compound & system & theory & remark & result \\
\hline
InAs (F-43m) with Bi on 6.25% of the As sites (1.1×10²¹ cm⁻³) & periodic array of neutral dopants, at the undoped r2SCAN+rVV10 lattice, no spin-orbit coupling & r2SCAN meta-GGA & not checked against measurements & CB velocity ratio (doped/undoped, corrected for zone folding, at the EF expected for 1 e⁻ per dopant) 1; unfolded conduction-band spectral weight at the Fermi level expected for one electron per dopant 95 %; proportion of conduction-band wavefunction weight on Bi sites at EF assuming one electron per dopant 2.2 %; site-projected conduction-band weight (replaced atom, before doping, at the level reached with one electron per dopant) 2.8 % \\
methylated a-SiO2 slab modeling SiOCH, bearing 2.8 Si-CH3 groups and 1.4 OH groups per nm² & reaction O-H* + HfCp2Me2 → O-Hf(C5H5)2Me* + CH4 (HfCp2Me2 = bis(cyclopentadienyl)dimethylhafnium), 1.45 nm² surface unit cell, gas-phase pressure of 10 Pa & transition-state theory on HSE06-D3(BJ)//r2SCAN+rVV10 & r2SCAN+rVV10 missed its lab check on sticking probabilities; one patch of a glass that a learned potential made; the slab may have a lower form & log10 of the net rate per site in s⁻¹ at 150 °C, for this reaction in the absence of competing ones 1.5; log10 of the net rate per site in s⁻¹ at 250 °C, for this reaction in the absence of competing ones 0.7; log10 of the net rate per site in s⁻¹ at 350 °C, for this reaction in the absence of competing ones 0.1; log10 of the net rate per site in s⁻¹ at 450 °C, for this reaction in the absence of competing ones -0.3 \\
ferroelectric orthorhombic HfO2 & hafnium–oxygen divacancy, charge -1, spin 1/2, on the O site with 3 Hf at a mean 2.10 Å, about C1 symmetry, nucleus: Hf with 7 O at 2.03 to 2.25 Å, 2.08 Å from the atom with the most spin & HSE06 hybrid DFT & this charge is never the stable one; the electron may be partly the host's own; the isotropic part lacks core polarization & ¹⁷⁷Hf A-tensor eigenvalue of smallest magnitude -21.3 MHz; ¹⁷⁷Hf principal hyperfine coupling constant (middle by magnitude) -22.6 MHz; principal component of A(¹⁷⁷Hf) with the largest absolute value -23.3 MHz \\
near-interface oxygen vacancy in a-Al2O3/a-InGaZn4O7 & 4.1 Å from interface 1 in a-Al2O3, coordinated by 3 Al, EF at the a-InGaZn4O7 VBM, chemical potential referenced to O2 molecules & HISS & one site in one model; not converged with the cell's size; not checked against measurements & E^f (q = 0) 6.31 eV \\
gaseous WF2(NH2)⁺ & triplet, cation of: amidodifluorotungsten & ωB97X-D3(BJ) & a ground state's spin is unsure & distance between the central W atom and a coordinating F atom 1.810 Å; d(W–N) 1.869 Å; angle F-W-F 139 degrees; angle F-W-N 110 degrees \\
Be-doped m-HfO2 (P21/c), 3.12 cat% Be, with 1.56% compensating O vacancies & epitaxially strained to the (001) plane of the polar phase at 0% biaxial strain, in its own lowest-energy orientation, single Hf31BeO63 SQS & r2SCAN+rVV10 & - & mass density 9.966 g/cm³; effective infrared-active mode frequency 346 cm⁻¹ \\
amorphous oxide with a metal composition of In:Ga:Zn = 1:1:4 & O atom (bonded to 1 Ga and 3 Zn at 1.85 to 2.05 Å), quenched structure 1, no defects & r2SCAN with semicore states & such values missed their lab check; a learned potential made the glass & ¹⁷O quadrupole coupling constant (C_Q) -2.39 MHz \\
the aqueous cleavage of the Ga-N bond of GaCl2(H2O)-NH2 (a cluster model of GaN) by water & 3 further explicit waters, in pure water, hydrolysis & r2SCAN-D4/SMD//B3LYP-D4 & this method missed its lab check; the change with temperature is unreliable; the metal has fewer neighbors than in many solids, so may react far more easily than its film; the metal may hold too few waters; ωB97M-V's barriers on metals are below measured ones & log10(k_Eyring/s⁻¹) per bond at 80 °C in pure water 5.0; log10(k_Eyring/s⁻¹) per bond at 160 °C in pure water 5.1 \\
dissociative ionization of gaseous C2F5CN into CF3CFCN + F⁺ + 2 e⁻ by electron impact & parent molecule: pentafluoropropionitrile & PBE0-D3(BJ)//ωB97X-D3(BJ) & - & thermodynamic energy threshold E_thr at 0 K 21.73 eV \\
reaction Zn(C2H5)(acac)* → Zn(acac)* + C2H5* on Rh(111) & acac: acetylacetonate & RPBE//rev-vdW-DF2 & this method puts whole depositions too far uphill & reaction energy for separately adsorbed reactants and products -0.19 eV \\
amorphous In-Ga-Zn oxide (In:Ga:Zn = 4:2:3) & O atom (neighbours Ga at 1.81 Å (which has 4 O), Ga at 1.87 Å (4 O), Ga at 1.91 Å (4 O); 2.42 Å from the defect) at an O vacancy (charge +2; the missing O was bonded to 2 In and 2 Ga; nearest metals Ga at 2.3 Å, In at 2.3 Å, Ga at 2.6 Å, In at 2.6 Å and In at 3.4 Å), 1 eV broadening, energy scale calibrated to ZnO's measured peak & r2SCAN with half a core hole & such values missed their lab check; a learned potential made the glass & O K-edge absorption onset at a cross section of 0.25 Mb 533.24 eV; center of mass of the O K-edge XAS spectrum between 528 and 548 eV 539.36 eV; E_peak (O K-edge XAS, peak 1 of 3) 536.3 eV; hν at the 2nd of 3 O K-edge absorption maxima 538.1 eV; O K-edge absorption peak energy (3rd of 3 peaks) 546.7 eV \\
Cu2O(100) with 5.6 bridging OH/nm² (model of native copper oxide) & reaction [C5H7O2]* + Ru(tmm)(CO)3 → [C5H7O2]Ru(tmm)(CO)2* + CO (Ru(tmm)(CO)3 = tricarbonyl(trimethylenemethane)ruthenium) at a full inhibitor layer of acetylacetone (enol) (bound by Hacac + OH* → C5H7O2* + H2O; 2.8 per nm²), less one molecule per cell,, surface cell area 1.43 nm² & optB88-vdW//r2SCAN+rVV10 & not checked against measurements; an unconfirmed saddle & apparent barrier (transition state vs. separated reactants) 1.40 eV; ΔE‡ (from the adsorbed state) 2.21 eV \\